| crystal | space group | case | functional | result |
|---|---|---|---|---|
| rhombohedral In5N3P2(11-20) | R3m | 7.5 Å slab | GGA-PBEsol | computed band gap 0.58 eV |
| Ta3Ru | Fm-3m | (110) surface, 4.5 Å film | GGA-PBEsol | surface energy 2.69 J/m² |